Calculated properties

compound, case, functional, remark, ΔE_IS vs. DB⁰ + H2(g) [eV], E_FS relative to neutral DB + H2(g) [eV], reaction energy ΔE_r with non-interacting reactants and non-interacting products [eV]
Si_3≡C• defect near the interface of SiO2 on the polar faces of 4H-SiC, "0.8 Å into the 4H-SiC from interface 2, the C face, (000-1), of 4H-SiC against SiO2, total charge 0, reaction: C• + H2 → C-H + H", HISS, "one path at one site in one model; the H2 is bound to the site; the released atom ends up bonded, not free; the same calculation in HSE06 missed its lab check", 1.13, 0.03, 0.15